| compound | symmetry | case | theory | result |
|---|---|---|---|---|
| GaN | - | P_{N}-P_{N} pair | HSE06 hybrid DFT | M_tot (q = +2) 0 μB; M_tot (q = 0) 0 μB |
| rutile SnO2 | P42/mnm | Sb on Sn's site next to Zn on Sn's site | PBE0 | trap level Et − Ev (2+/1+) 0.45 eV; trap level Et − Ev (1+/0) 0.87 eV; acceptor ionization energy (0/1−) 1.33 eV |
| AgAl2CuSe4 | #121 | (103) face, half a plane of Ag termination above Se, from the bulk band edges | r2SCAN meta-GGA | VBM depth below vacuum 5.2 eV |
| InPd2Y2 | #127 | (110) face, half a plane of In termination above Y | r2SCAN meta-GGA | E_surf 1.4 J m⁻² |
| ZnS | P3m1 | P on S's site, site 1a at 0 0 0.09, in the growth that favours it most | r2SCAN with HSE06 band edges | formation energy E_f of the defect with charge +1 for a Fermi level at the top of the valence band 1.13 eV; formation energy E_f of the defect with charge 0 for a Fermi level at the top of the valence band 1.22 eV; formation energy E_f of the defect with charge -1 for a Fermi level at the top of the valence band 2.30 eV |
| P3Ti4 | #220 | (100) face, P termination above 2 Ti and, on the other side, 2 Ti termination above 2 P | r2SCAN meta-GGA | surface energy γ̄ (mean of top and bottom surfaces) 1.62 J m⁻²; average of the principal surface stresses (mean of both faces, tension positive) 1.4 N/m |
| C9H4CoN2O4 | P21/c | - | r2SCAN+rVV10 | E_exfol 28.3 meV/Å^2; energy per atom required to isolate a layer from the bulk 37 meV per atom; monolayer ionization energy 5.29 eV; monolayer electron affinity 3.42 eV |
| Au2TiZn | #225 | (100) face, TiZn termination above 2 Au | r2SCAN meta-GGA | work function φ 3.9 eV |